Simulation summary

C2TaV in P3, Nb_Ta (site 3 of 3), site fraction 1/9 | r2SCAN meta-GGA | lattice constant a 5.181 Å | lattice constant c 5.808 Å | mean distance from the doped site to its 6 nearest neighbours 2.252 Å | change in volume per atom 0.047 %
Hf2Ta3Nb2C7 in I4mm | MACE-MPA-0 (machine-learned potential) | energy of formation -0.7 eV/atom
RaF2 in Fm-3m, (110) surface, 9.0 Å film | HSEsol | computed smallest direct gap 6.938 eV
ordered PbS0.4Se0.6 in Immm, (0 1 0) surface, thickness t = 12.1 Å | HSE06 hybrid DFT | computed smallest direct gap 1.697 eV
Al8Ca3Y in P3m1 | HSE06 hybrid DFT | density of states within about 0.4 eV of the Fermi level 0.437 states/eV per atom
Cu3Ge in P6_3/mmc, Ag_Cu, site fraction 1/18 | HSE06 hybrid DFT | density of states within about 0.4 eV of the Fermi level 0.217 states/eV per atom
LaIrAuAl5 in Imm2 | DFT (PBEsol) | computed band gap 0.0 eV
CsNa2S4Ta in I-42m, (1 0 0) surface, thickness t = 10.8 Å | DFT (PBEsol) | electron affinity 3.5 eV
Cl4FIn2V in P4/mmm | mBEEF | density of states within about 0.4 eV of the Fermi level 0.364 states/eV per atom | spin polarisation near the Fermi level 91.36 % | largest spin moment on one atom 2.054 μB
Ba2IrCuO6 in I4/m | DFT (PBEsol) (remark: not the ground state) | density of states within about 0.4 eV of the Fermi level 0.563 states/eV per atom | spin polarisation near the Fermi level 19.56 % | largest spin moment on one atom 1.024 μB
hexagonal Si2W in P6_222 | r2SCAN meta-GGA | shear modulus (Hill average) 165.1 GPa | Young's modulus (Hill average) 402.1 GPa | elastic constant C11 464.2 GPa | elastic constant C12 82.65 GPa | elastic constant C13 150.4 GPa | elastic constant C33 446.1 GPa; vs experiment: Si2W (I4/mmm): shear modulus = 204 GPa, Young's modulus = 468 GPa
PdCu8 in I4/mmm, (100) surface, 7.6 Å film | HISS | work function 4.2 eV
CNZr6 in P-31c | r2SCAN-L | density of states within about 0.4 eV of the Fermi level 0.882 states/eV per atom
Ba2MnO6W in I4/mmm, Mo_W, site fraction 1/4 | mBEEF (remark: not the ground state; doubtful: it includes the strain energy of another functional's geometry) | substitution energy 1.3 eV
Ca2Pd3 in Cmce, (1 1 0) surface, thickness t = 9.4 Å | r2SCAN meta-GGA | mean distance to the nearest neighbour 2.730 Å | distance between the film's outermost nuclei 8.034 Å | shortest distance between two atoms 2.599 Å
Ca2InIrN in P4/mmm, Pt_Ir, site fraction 1/6 | r2SCAN meta-GGA | substitution energy 0.1 eV
HgSe in Pmmn, (100) surface, 8.7 Å film | HISS+SOC | ionization energy 6.2 eV; vs experiment: HgSe (F-43m): ionisation energy = 5.8 eV (photoelectric threshold)
NbTe2 in P6_3/mmc, free-standing 2D crystal, 3-layer | HSE06+D3(BJ) | work function 4.7 eV
CF2Ti2 in P-3m1, free-standing 2D crystal, 2-layer | mBEEF | work function 4.9 eV
Li3NbO4 in I4/mmm, (1 0 0) surface, thickness t = 8.2 Å | r2SCAN+D3(BJ) | ionization energy 6.4 eV
Fe25Ir2 in Immm, dopants close together | r2SCAN meta-GGA | density of states within about 0.4 eV of the Fermi level 0.880 states/eV per atom | spin polarisation near the Fermi level -55.58 % | largest spin moment on one atom 2.727 μB
Ag3Pt2 in I4/mmm, (1 0 1) surface, thickness t = 11.0 Å | mBEEF | computed band gap 0.0 eV
AlCoIrTi in P4mm, (1 1 0) surface, thickness t = 10.6 Å | DFT-LDA | work function 4.5 eV
GeNi3Si2Ti3, slab cut parallel to the (10-10) plane, approximately 10 Å thick, indexed in the ordered unit cell, with V on the outermost Si sites | HSE06 hybrid DFT | net moment 0.4 μB/atom
A15 Nb3Si in Pm-3n, Ge substituting for Si, 1 in 8 | HSE06 hybrid DFT | density of states within about 0.4 eV of the Fermi level 0.840 states/eV per atom
ordered Hf0.5Ti0.5Au5Zn4 in I4/mmm | r2SCAN meta-GGA (remark: doubtful: two programs disagree under PBEsol) | net moment 0.1 μB/atom
CdMg2O3 in P2/m | DD-r2SCANH | computed band gap 4.2 eV
BaMnRhP2 in I-4m2 | HSE06 hybrid DFT | density of states within about 0.4 eV of the Fermi level 0.352 states/eV per atom
CuS4SrTa in P2_1/m, (1 1 0) surface, thickness t = 9.2 Å | BLYP+U (remark: doubtful: it includes the strain energy of another functional's geometry) | surface energy 0.2 J/m2
rhombohedral GaLaO3 in R-3c | r2SCAN meta-GGA | computed band gap 4.4 eV; vs experiment: GaLaO3 (orthorhombic perovskite, Pnma): band gap = 4.4 eV
Ge2RuZr2 in P4/mbm, neutral H_i, 30 atoms per supercell | HSE12s | density of states within about 0.4 eV of the Fermi level 0.231 states/eV per atom
AlLa3S7Zn in P6_3, Ca_La, site fraction 1/12 | PET-MAD-S 1.6 (machine-learned potential) | substitution energy 1.7 eV